| Formula | Case | Method | Remark | Result |
|---|---|---|---|---|
| amorphous In-Ga-O with In:Ga = 1:5 | O atom (bonded to 1 In and 2 Ga; 3.04 Å from the defect) at an O vacancy (charge 0; the missing O was bonded to 1 In and 2 Ga; nearest metals Ga at 1.4 Å, In at 1.7 Å, Ga at 2.6 Å, Ga at 3.5 Å and Ga at 3.5 Å) | HSE06 on r²SCAN geometries | such values missed their lab check; a learned potential made the glass; includes a lasting rearrangement of the glass | C_Q(¹⁷O) 4.78 MHz |
| amorphous In-Ga-O with In:Ga = 2:1 | O atom (bonded to 4 Ga at 1.90 to 2.15 Å), defect-free, quenched sample 4 | LAK on r²SCAN geometries | such values missed their lab check; a learned potential made the glass | C_Q(¹⁷O) 1.43 MHz |
| amorphous In-Ga-Zn oxide (In:Ga:Zn = 3:2:1) | O atom (bonded to 3 Ga; 3.88 Å from the defect) at interstitial H (charge -1; as a hydroxyl; nearest metals Ga at 2.4 Å, In at 2.8 Å, In at 3.0 Å, In at 3.2 Å and Ga at 3.2 Å) | LAK on r²SCAN geometries | such values missed their lab check; a learned potential made the glass; it may ionize in a larger cell; metals trap two of the electrons, and in HSE06 such forms are almost never as stable as charge +1; includes a lasting rearrangement of the glass | C_Q(¹⁷O) 4.90 MHz |
| amorphous In-Ga-Zn oxide (In:Ga:Zn = 3:1:1) | O atom (bonded to 2 In, 1 Ga and 1 Zn at 1.99 to 2.50 Å), defect-free, quenched sample 6 | LAK on r²SCAN geometries | such values missed their lab check; a learned potential made the glass | C_Q(¹⁷O) -2.08 MHz |
| amorphous Ga-Zn-O with Ga:Zn = 5:1 | O atom (bonded to 3 Ga at 1.87 to 2.07 Å), defect-free, quenched sample 6 | r²SCAN with semicore states | such values missed their lab check; a learned potential made the glass | C_Q(¹⁷O) 3.93 MHz |
| amorphous Ga-Zn-O with Ga:Zn = 2:1 | O atom (neighbours Ga at 1.90 Å (which has 4 O), Ga at 1.90 Å (4 O), Ga at 2.01 Å (5 O), Zn at 2.22 Å (5 O); 2.72 Å from the defect) at an O vacancy (charge +2; the missing O was bonded to 2 Ga and 1 Zn; nearest metals Zn at 2.4 Å, Ga at 2.5 Å, Ga at 2.8 Å, Ga at 2.9 Å and Zn at 3.3 Å) | r2SCAN meta-GGA | such values missed their lab check; a learned potential made the glass | C_Q(¹⁷O) 4.49 MHz; quadrupolar asymmetry 0.37 |
| amorphous 1:2:1 indium-gallium-zinc oxide | O atom (bonded to 1 In, 1 Ga and 1 Zn; 2.05 Å from the defect) at interstitial H (charge +1; as a hydroxyl; nearest metals Ga at 2.5 Å, Zn at 2.5 Å, Zn at 2.6 Å, In at 2.8 Å and Ga at 3.0 Å) | LAK on r²SCAN geometries | such values missed their lab check; a learned potential made the glass; the sign means little, as η is near 1 | C_Q(¹⁷O) 4.60 MHz |
| amorphous 1:4:1 indium-gallium-zinc oxide | O atom (bonded to 2 In and 2 Zn; to 2 In and 1 Zn without the defect; 2.86 Å from the defect) at an O vacancy (charge 0; the missing O was bonded to 1 Ga and 2 Zn; nearest metals Zn at 1.5 Å, Ga at 1.7 Å, Zn at 1.9 Å, Ga at 3.2 Å and In at 3.6 Å) | r2SCAN meta-GGA | such values missed their lab check; a learned potential made the glass; includes a lasting rearrangement of the glass | C_Q(¹⁷O) -3.33 MHz; quadrupolar asymmetry 0.79 |